Computed values

formula	space group	case	method	remark	result
CoSi₂(111) (bare, Si-Co-Si termination)	-	surface Si atom (bonded to 3 Co and 3 Si, and to O of the adsorbate; 0.1 Å below the adsorbate-free surface's top heavy atom) beside intact adsorbed Co2(CO)8, coverage = 0.91/nm2	r2SCAN ΔSCF on r2SCAN+rVV10 geometries	its lab check passed, but had no case like this; at best metastable, as a reacted form is lower	Si 2p3/2 BE (vs. EF, one-point calibration to experiment) 99.73 eV; Si 2p3/2 chemical shift referenced to the substrate's own Si 2p3/2 line 0.34 eV; Si 2p3/2 core-level shift excluding final-state screening, relative to the same line of the substrate 0.31 eV; Si 2p3/2 XPS shift due to final-state effects, measured from the substrate's own peak 0.03 eV
a-InGaZnO (In:Ga:Zn = 5:1:6)	-	In atom (bonded to 5 O; 2.76 Å from the defect) at an O vacancy holding one H (charge +1; as H on metal; the missing O was bonded to 3 In and 1 Zn; nearest metals Zn at 2.0 Å, In at 2.3 Å, In at 2.4 Å, In at 2.8 Å and In at 2.8 Å)	DFT-r2SCAN	such values missed their lab check, which had only other elements; a learned potential made the glass; the sign means little, as η is near 1	quadrupole coupling constant C_Q of ¹¹⁵In -154 MHz; asymmetry parameter of the nuclear quadrupole interaction 0.97
RhH(PF₃)₄ adsorbed on Rh(111) with an H precoverage of 7.6 nm⁻²	-	surface cell area 1.57 nm²	optB88-vdW//rev-vdW-DF2	the same calculation in rev-vdW-DF2 missed its lab check on clean surfaces; it binds differently on the clean surface	ΔE_ads relative to the clean surface (positive = weaker adsorption) -0.23 eV
zirconium(III) nitride	Fm3̄m	B at a vacancy trap on the Zr sublattice, B adjacent to 3 N	DFT-r2SCAN	not checked against measurements	interstitial B–vacancy binding energy without zero-point correction (positive = attractive) 1.21 eV; Eb of interstitial B to the vacancy (with ZPE, Eb > 0 for attraction) 1.21 eV